GGA-PBEsol gives ordered AlAs0.5P0.5 in No. 115 (remark: doubtful: it includes the strain energy of another functional's geometry) an E_mix (ref. AlAs and AlP, both F-43m) of 6.427 meV/atom.

PBE0 gives ordered AlAs0.75P0.25 in No. 215 (remark: doubtful: it includes the strain energy of another functional's geometry) an E_mix (ref. AlAs and AlP, both F-43m) of 6.273 meV/atom.